Q: What does PBEsol ΔSCF on HSE06 geometries give for an O atom (bonded to 3 Hf at 2.02 to 2.09 Å; 2.5 Å from the defect's centre; 3.3 Å into the monoclinic HfO2 from the interface) at an O vacancy (charge -1; spin moment 1 μB; 2.5 Å into the monoclinic HfO2 from the interface) in a stack of monoclinic HfO2(001) on amorphous SiO2 (remark: atoms' shifts narrowly missed their lab check; one small model of the interface; the mean of any spin-split line)?
A: The XPS binding-energy shift of O 1s from the same atom's defect-free value is -0.27 eV.

Task: estimate the r2SCAN ΔSCF result for an O atom (neighbours Ga at 1.83 Å (which has 3 O), Zn at 1.90 Å (4 O), Zn at 1.97 Å (4 O); 1.8 Å from the defect) at an O vacancy with one H 3.5 Å away (charge -1; as H on metal; the missing O was bonded to 2 Ga and 1 Zn; the metals nearest to the vacant site are Ga at 1.3 Å, Ga at 1.8 Å, Zn at 2.1 Å, Ga at 3.2 Å and Ga at 3.5 Å) in amorphous Ga-Zn oxide (Ga:Zn = 2:1) (remark: not checked against measurements; a learned potential made the glass; metals trap two of the electrons; without the cell's charged background, about 0.2 eV higher per unit of positive charge).
Answer: XPS chemical shift ΔEb of the O 1s level relative to its mean in the defect-free film -1.25 eV

Q: What does HSE06 ΔSCF on r2SCAN geometries give for the H–Nb complex (Hᵢ–Nb_Zr) in monoclinic ZrO₂ in #14 (charge 0, atom: O with 1 Nb at 1.96 Å and 2 Zr at 2.11 to 2.22 Å, 2.0 Å from the defect) (remark: such values missed their lab check)?
A: The O 1s XPS chemical shift vs. the equivalent site in the defect-free crystal is 0.30 eV and the O 1s core-level shift with respect to the site-averaged pristine bulk value is 0.05 eV.

Q: What does PBEsol ΔSCF on HSE06 geometries give for an O atom (bonded to 2 Ge at 1.73 to 1.80 Å with an angle of 140°; 3.7 Å from the defect's centre; 1.8 Å into the amorphous GeO2 from the interface) at a Ge dangling bond (backed by three Ge) (charge -1; 0.6 Å into the Ge from the interface) in a stack of (001)Ge/GeO₂ structure (remark: atoms' shifts narrowly missed their lab check; one small model of the interface)?
A: The O 1s core-electron binding energy shift (ΔCEBE), zeroed at the interior average of the amorphous GeO₂ film without the defect is -1.00 eV, the initial-state O 1s CLS vs. the mean line of the defect-free a-GeO₂ interior is -0.34 eV and the O 1s binding energy shift arising from final-state effects, relative to the average line inside the amorphous GeO₂ in the absence of the defect is -0.66 eV.

Task: estimate the r2SCAN ΔSCF result for the K–B complex (Kᵢ–B_Si) in quartz (SiO₂) in #154 (charge 0, atom: O with 1 B at 1.50 Å, 1 Si at 1.60 Å and 1 K at 2.47 Å, 1.5 Å from the defect) (remark: such values missed their lab check).
Answer: O 1s core-level shift (CLS) referenced to the ideal bulk crystal -1.09 eV, initial-state term of ΔEB(O 1s) (defective minus perfect crystal) -0.95 eV and final-state term of the O 1s CLS (referenced to the defect-free bulk) -0.14 eV

Q: What does PBEsol ΔSCF on HSE06 geometries give for an O atom (bonded to 1 Si at 1.70 Å and 2 Al at 1.90 to 1.96 Å; 2.7 Å from the defect's centre; 0.8 Å into the amorphous Al2O3 from the interface at the Si face (0001) of 4H-SiC) at interstitial H (charge -1; 2.8 Å into the amorphous Al2O3 from the interface at the Si face (0001) of 4H-SiC) in a stack of Al₂O₃ on (0001) 4H-SiC (remark: atoms' shifts narrowly missed their lab check; one small model of the interface; includes a wider rearrangement of the stack; atoms move off their sites)?
A: The O 1s core-electron binding energy shift (ΔCEBE), zeroed at the interior average of the amorphous Al₂O₃ film without the defect is -0.60 eV, the initial-state O 1s CLS vs. the mean line of the defect-free a-Al₂O₃ interior is -0.11 eV and the O 1s binding energy shift arising from final-state effects, relative to the average line inside the amorphous Al₂O₃ in the absence of the defect is -0.49 eV.

Task: estimate the HSE06 ΔSCF result for an O atom (bonded to 2 Si at 1.62 to 1.63 Å with an angle of 122°; 5.1 Å from the defect's centre; 4.5 Å into the amorphous Si4O5N2 from the other interface) at an O vacancy with added 2 F (charge 0; 1.5 Å into the amorphous Si4O5N2 from the interface) in a stack of (001)Si/Si₄O₅N₂ structure (remark: atoms' shifts narrowly missed their lab check; one small model of the interface).
Answer: XPS binding-energy shift of O 1s from the same atom's defect-free value -0.21 eV

Task: estimate the PBEsol ΔSCF on r2SCAN+rVV10 geometries result for an O atom (bonded to C and Hf; accepting an H bond from O; one of 4 alike) of intact adsorbed Hf(OEt)4 on hydroxylated α-Al2O3(0001), with 15.3 bridging OH per nm² (coverage 0.73 per nm²) (remark: not checked against measurements).
Answer: core-level O 1s binding-energy shift (relative to O bonded to C and Hf in gaseous Hf(OEt)4, a mean over 4 such atoms) -0.81 eV